formula, theory, most stable charge with Fermi level in mid gap [e]
Hf_Mo–H_ad complex in free-standing monolayer 2H-MoTe2, r2SCAN+rVV10, -1